crystal; symmetry; system; functional; volume per atom [Å³ per atom]
monoclinic Li₂NbO₆Ta; C2/m; -; MACE-MPA-0+D3(BJ) (machine-learned potential); 11.9
ScInAl2N4; Pm; +1.5% biaxial strain in the (100) plane; GGA-PBEsol; 12.6